Os [P63/mmc], free-standing [10-10] nanowire (d = 0.95 nm), 24 atoms per repeat by RPBE on rescaled r2SCAN geometries (remark: this method missed its lab check on elements' work functions) -> workfunction ϕ 4.53 eV
α-cristobalite SiO2(101) with 4.9 single silanols per nm², C atom (in C9H23Al2O2; bonded to 3 H and Al; one of 3 alike) of the adsorbed product of the step O-SiMe3* + [AlMe2(OiPr)]2 → O-Al2Me3(OiPr)2* + SiMe4 (earlier: SiMe3(NMe2) binds at O-H and loses NMe2 as HNMe2), coverage 0.61 per nm² by PBEsol ΔSCF on r2SCAN+rVV10 geometries (remark: not checked against measurements; the product may have lower forms) -> core-level C 1s binding-energy shift (relative to C bonded to 3 H and Al in gaseous [AlMe2(OiPr)]2) -0.01 eV
gas-phase reaction Si(NMe2)3(OMe) → Si(NMe2)3 + OMe by CCSD(T)//PBE0-D3(BJ) (remark: not checked against measurements) -> enthalpy of bond dissociation at 298 K 511.5 kJ mol⁻¹
Cu(CH3CH(CH2)NC(CH3)NCH(CH3)CH3) adsorbed on Al-terminated θ-CuAl2(001) by rev-vdW-DF2 -> q_Bader(ads) -1.93 e, work function change upon adsorption at one adsorbate per 1.83 nm² -0.57 eV, highest harmonic vibrational frequency of the adsorbate 3090 cm⁻¹
gaseous Ru(NMe2)2, name: bis(dimethylamido)ruthenium by B2GP-PLYP-D3(BJ)//ωB97X-D3(BJ) (remark: not checked against measurements) -> vertical ionization potential 6.38 eV
an isolated pair of neutral Si and Sb atoms, lowest electronic state found, relative to the separate atoms by scalar-relativistic CCSD(T) (remark: not checked against measurements; the basis may hold a barely bound electron too tightly) -> interaction potential at an internuclear distance of 0.4 Å 2498.1 eV
isolated neutral Y–Pt diatomic system, lowest electronic state found, positive if the Pt end is positive by scalar-relativistic r2SCAN -> dipole moment at R = 0.35 Å -1.74 D, dipole moment at R = 0.4 Å -4.78 D, dipole moment at R = 0.45 Å -1.94 D, dipole moment at R = 0.5 Å -0.62 D, dipole moment at R = 0.6 Å -4.10 D, dipole moment at R = 0.7 Å -5.29 D
Ru at the Σ11 (113)[1-10] symmetric tilt grain boundary in fcc Ir, one solute atom per 0.86 nm² by GGA-PBEsol (remark: only its sign in r2SCAN was checked against measurements) -> change in ideal work of separation per segregant atom, Rice-Wang thermodynamic model, segregant at its most favourable site on either fracture surface (negative if embrittling) -0.03 eV